DFT results

Compound, Method, Remark, n-SBH [eV], p-SBH [eV], observed
platinum/silicon(111) Schottky junction, r2SCAN with HSE06 band edges, -, 0.665, 0.454, "Pt on Si: Schottky barrier for electrons 0.9 eV (n-type, highest recorded for a metal on Si), Schottky barrier for holes 0.25 eV (300 K, p-type)"
tungsten carbide (10-11) on a CaCd2P2(0001) substrate, r2SCAN+rVV10 with HSE06 band edges, this method failed a lab check: a barrier's change between two metals on one substrate, 0.534, 1.08, -
P21/m MoTe2(001) on R3m MoS2(0001), r2SCAN+rVV10 with HSE06 band edges, this method failed a lab check: a barrier's change between two metals on one substrate, 0.551, 0.860, "the interface of MoTe2 with MoS2: conduction band offset 0.46 eV (in size, atomically thin van der Waals heterostructure, XPS and UV-Vis absorption), valence band offset 0.9 eV (in size, atomically thin van der Waals heterostructure, XPS and UV-Vis absorption)"
zirconium nitride (100) on a cubic carbon(100) substrate, r2SCAN+rVV10 with HSE06 band edges, this method failed a lab check: a barrier's change between two metals on one substrate, 4.78, 0.525, -